Computed values

Sn2Cr7Ga2Zn2Ba2O22 (space group No. 164) was studied in r2SCAN+U, where its average Bader charge of Ba equals 1.63 e, its average Bader charge of Zn equals 1.35 e, its average Bader charge of Ga equals 1.90 e, its average Bader charge of Cr equals 1.89 e, its average Bader charge of Sn equals 2.58 e and its average Bader charge of O equals -1.28 e.
Sr4GeSi3 (space group No. 25) was studied in r²SCAN, where its average Bader charge of Sr equals 1.29 e, its average Bader charge of Ge equals -1.36 e and its average Bader charge of Si equals -1.27 e.
Within r²SCAN, AgNiSb2 (space group No. 164) is found to have an average Bader charge of Ni of -0.23 e, an average Bader charge of Ag of -0.01 e and an average Bader charge of Sb of 0.12 e.
Within r²SCAN, In3IrSr (space group No. 74) is found to have an average Bader charge of Sr of 1.35 e, an average Bader charge of Ir of -1.42 e and an average Bader charge of In of 0.02 e.
Within r2SCAN+rVV10, C6H4I2N2O2 (space group No. 14) is found to have an average Bader charge of C of 0.06 e, an average Bader charge of H of 0.26 e, an average Bader charge of O of -0.48 e, an average Bader charge of N of -0.42 e and an average Bader charge of I of 0.19 e.
Within r²SCAN, PaK5F9 (space group No. 36) is found to have an average Bader charge of K of 0.89 e, an average Bader charge of Pa of 2.91 e and an average Bader charge of F of -0.82 e.
CuI (space group No. 156) was studied in r2SCAN+rVV10, where its average Bader charge of Cu equals 0.35 e and its average Bader charge of I equals -0.35 e.
TcRb2H9 (space group No. 189) was studied in r²SCAN, where its average Bader charge of Rb equals 0.84 e, its average Bader charge of Tc equals 0.99 e and its average Bader charge of H equals -0.30 e.
Rh2NiY4 (space group No. 166) was studied in r²SCAN, where its average Bader charge of Y equals 1.50 e, its average Bader charge of Ni equals -1.29 e and its average Bader charge of Rh equals -2.35 e.
Within r2SCAN+rVV10, C8H14N4NiO8 (space group No. 15) is found to have an average Bader charge of Ni of 1.32 e, an average Bader charge of C of 0.93 e, an average Bader charge of O of -1.26 e, an average Bader charge of N of -1.33 e and an average Bader charge of H of 0.47 e.
Within r²SCAN, Ga2PtPdZr2 (space group No. 187) is found to have an average Bader charge of Zr of 1.50 e, an average Bader charge of Pd of -1.18 e, an average Bader charge of Pt of -1.66 e and an average Bader charge of Ga of -0.08 e.
Within r²SCAN, Sc4RhPt2Zn (space group R-3m) is found to have an average Bader charge of Sc of 1.62 e, an average Bader charge of Rh of -1.47 e, an average Bader charge of Pt of -2.14 e and an average Bader charge of Zn of -0.73 e.